Calculated properties

Task: estimate the GAM result for the (100) surface of Cs2NiPo2 (space group Immm) (7.9 Å film).
Answer: work function 2.02 eV

Task: estimate the DFT-HSE06 result for the (10-10) surface of TiCu2 (space group P6/mmm) (14.5 Å film).
Answer: work function 4.77 eV

Task: estimate the DFT-PBEsol result for the (110) surface of Ta2WMo6 (space group C2/m) (8.4 Å film).
Answer: work function 4.09 eV

Q: What does DFT-r2SCAN give for the (001) facet of HfTaSi (space group I4/mmm, #139) (21.7-Å-thick slab)?
A: The work function is 3.20 eV.

Q: What does r²SCAN+SOC give for the (001) facet of Pt$_2$Cu (space group Cmcm, #63) (9.7-Å-thick slab)?
A: The work function is 5.36 eV.

Q: What does MS0 give for a sheet of La2SeSTe4 (space group Amm2) (2 layers) (remark: doubtful: the differences between the cells may be largely numerical noise or rounding)?
A: The work function is 4.93 eV.

Q: What does DFT-r2SCAN give for the (101) facet of BaIr$_2$As$_2$ (space group I4/mmm, #139) (15.4-Å-thick slab)?
A: The work function is 3.79 eV.

Q: What does HSEsol give for the (100) facet of CaRuCoSi$_2$ (space group I$\bar{4}$m2, #119) (12.0-Å-thick slab)?
A: The work function is 4.24 eV.

Q: What does DFT-HSE06 give for the (110) facet of Ti$_2$NbSb (space group P4/mmm, #123) (4.9-Å-thick slab)?
A: The work function is 4.27 eV.

Task: estimate the r²SCAN+SOC result for the (001) facet of Pd$_8$AuZn$_2$ (space group C2/m, #12) (17.8-Å-thick slab).
Answer: work function 4.64 eV

Task: estimate the DFT-r2SCAN result for the (100) surface of CuAl2-type Ta2Ni (space group I4/mcm) (9.2 Å film).
Answer: work function 3.68 eV

Task: estimate the DFT-r2SCAN result for the (100) surface of LaBi2Sb2 (space group Cmcm) (4.5 Å film).
Answer: work function 3.58 eV